Crystal & Symmetry & Functional & Result & observed \\
\hline
La4O3N & Pm-3m, #221 & DFT-r2SCAN & ρ_calc 7.36 g/cc; energy above the convex hull of competing phases 16 meV atom⁻¹; E_coh per atom 6.34 eV per atom; N(EF) 0.37 per eV per atom & - \\
ReB2-type RuB2 & P63/mmc & DFT-r2SCAN & ρ_calc 7.66 g/cc; energy above the convex hull of competing phases 16 meV atom⁻¹; E_coh per atom 6.52 eV per atom; N(EF) 0.35 per eV per atom & RuB2 (Pmmn): density 7.567 g/cm³ (X-ray) \\
HfAs2S2 & R-3m, #166 & r2SCAN+rVV10 & ρ_calc 5.59 g/cc; energy above the convex hull of competing phases 3 meV atom⁻¹; E_coh per atom 4.87 eV per atom & - \\
BaPbTiNbO6 & F-43m, #216 & DFT-r2SCAN & ρ_calc 7.41 g/cc; E_coh per atom 6.11 eV per atom; N(EF) 0.24 per eV per atom & - \\
GdW2O6N & Pa-3, #205 & DFT-r2SCAN & ρ_calc 4.76 g/cc; energy above the convex hull of competing phases 53 meV atom⁻¹; E_coh per atom 6.61 eV per atom & - \\
LiTcGa2 & Fm-3m, #225 & DFT-r2SCAN & ρ_calc 7.33 g/cc; energy above the convex hull of competing phases 159 meV atom⁻¹; E_coh per atom 3.54 eV per atom; N(EF) 0.39 per eV per atom & - \\
Ge3Se2 & P-3m1, #164 & r2SCAN+rVV10 & ρ_calc 5.06 g/cc; energy above the convex hull of competing phases 110 meV atom⁻¹; E_coh per atom 3.59 eV per atom; N(EF) 0.04 per eV per atom & - \\
Y2TeS2 & Immm, #71 & DFT-r2SCAN & ρ_calc 4.05 g/cc; energy above the convex hull of competing phases 0 meV atom⁻¹; E_coh per atom 5.45 eV per atom & - \\